crystal, system, theory, remark, smallest bond length d(Hf–O) [Å], length of the longest hafnium–oxygen bond [Å], bond length d(Hf-H) [Å], d(Hf–Si_ads) [Å]
clean monoclinic HfO2(001) slab, "surface Hf atom (bonded to 5 O and H, and to Si of the adsorbate; 0.9 Å below the adsorbate-free surface's top heavy atom) beside intact adsorbed SiHMe3, coverage = 0.95/nm2", r²SCAN+rVV10, "the surface is metastable, as it has a lower form; at best metastable, as a reacted form is lower", 1.97, 2.27, 2.14, 3.25